Computed values

W3Cr2(110) (P4/mmm), film thickness 4.3 Å
functional: r²SCAN+rVV10
remark: doubtful: it includes the strain energy of another functional's geometry
surface energy: 3.7 J/m2

Li2HgSnS3Te (Cm)
functional: r²SCAN
formation energy: -0.8 eV/atom

KAgRuF6 (P312), neutral H interstitial, 27-atom cell, from the pure elements
functional: MACE-MPA-0+D3(BJ) (machine-learned potential)
formation energy: -0.5 eV

WVS2Se2 (P3m1), neutral S on the W site (S_W) (next to 6 Se), periodic cell with 36 atoms
functional: PBEsol+DMFT
largest lasting moment of a d shell in the paramagnet: 0.534 μB
largest instantaneous moment of a d shell: 1.849 μB

Ta2VCo3 (P63/mmc)
functional: r²SCAN
density: 12.62 g/cm³
mean distance to the nearest neighbour: 2.485 Å
lattice constant a: 4.865 Å
lattice constant c: 7.571 Å
mean distance from Co to its 12 nearest neighbours: 2.602 Å

Fe3Co2 (I4/mmm)
functional: MACE-MPA-0 (machine-learned potential)
remark: without LO-TO splitting
highest zone-center phonon: 256 cm-1

ordered PtS0.5Se0.75Te0.75, Sb substitutional on Te (Sb_Te) (site 1 of 3) in a sheet, 1 of 6 replaced
functional: rev-vdW-DF2
remark: doubtful
work function: 4.4 eV

Zr5Sn3S (P63/mcm), neutral Zr-site vacancy (V_Zr) (17-fold site), relative to the pure elements, supercell of 36 atoms
functional: r²SCAN+SOC
remark: doubtful: it includes the strain energy of another functional's geometry
formation energy: 2.4 eV

Ti5Ge3 (P63/mcm), Al substitutional on Ge (Al_Ge), 1 of 12 replaced
functional: HSEsol
density of states within about 0.4 eV of the Fermi level: 0.418 states/eV per atom

LiHAlPO5 (P-1), Si substituting for Al (site 1 of 2), 1 in 4
functional: TASK
net spin moment of the cell: 0.998 μB
largest spin moment on one atom: 0.485 μB

TiTaCo3Cu (R3m), Hf substitutional on Ti (Hf_Ti), 1 of 4 replaced
functional: optB88-vdW
remark: doubtful: it includes the strain energy of another functional's geometry
substitution energy: -0.2 eV

Hf3NbAl2(10-10) (P-3m1), film thickness 8.3 Å
functional: r²SCAN
mean distance to the nearest neighbour: 2.793 Å
distance between the film's outermost nuclei: 6.772 Å
shortest distance between two atoms: 2.780 Å

Hf3Zr3CoSb2 (P-62m)
functional: r²SCAN+SOC
density of states within about 0.4 eV of the Fermi level: 0.750 states/eV per atom

ZrGe2Si3N8 (Cc), neutral Si on the Ge site (Si_Ge) (site 1 of 2), relative to the pure elements, supercell of 28 atoms
functional: PBEsol
formation energy: -2.1 eV

MgSc2N (P63/mmc)
functional: r²SCAN+rVV10
formation energy: -1.1 eV/atom

Mg2Zn3Al2, (010) film, thickness: approx. 10 Å, indexing: ordered cell
functional: PBEsol
lattice constant a: 6.310 Å
lattice constant b: 9.149 Å
mean distance to the nearest neighbour: 2.752 Å
height between the outermost atoms: 8.719 Å

FePdNi4 (C2/m), (100) surface, 11.3 Å film
functional: HSE06
magnetic moment: 1.2 μB/atom

ScCoCuIn (F-43m)
functional: HSE06
calculated band gap: 0.0 eV

Ba2LaRuO6 (R-3), In substitutional on Ru (In_Ru), 1 of 4 replaced
functional: HISS
remark: not the ground state; doubtful: the moment doesn't fit the electron count, so bands are partly filled on this k-mesh
calculated widest gap near the Fermi level: 1.719 eV
calculated gap between filled and empty levels: 0.000 eV
net spin moment of the cell: 9.805 μB
largest spin moment on one atom: 1.902 μB

MgZn5S5Se (Pm), neutral S vacancy (site 3 of 5), 24-atom cell
functional: HSE06
calculated widest gap near the Fermi level: 2.248 eV
calculated gap between filled and empty levels: 2.248 eV

Mn2B(010) (Fddd), film thickness 3.5 Å
functional: PBEsol
remark: doubtful
density of states within about 0.2 eV of the Fermi level: 0.870 states/eV per atom
spin polarisation near the Fermi level: 6.83 %
largest spin moment on one atom: 2.830 μB

Zr3CN (R3m), Mo substitutional on Zr (Mo_Zr) (next to 3 N), 1 of 21 replaced
functional: r²SCAN
lattice constant a: 3.298 Å
lattice constant c: 23.71 Å
mean distance from the doped site to its 3 nearest neighbours: 2.260 Å
change in volume per atom: -1.549 %

Ag2Te3(010) (Immm), film thickness 13.0 Å
functional: HISS
calculated band gap: 0.0 eV

Cu7Ge (Fm-3m), Sn substituting for Ge, 1 in 4
functional: MS1
remark: doubtful
density of states within about 0.4 eV of the Fermi level: 0.303 states/eV per atom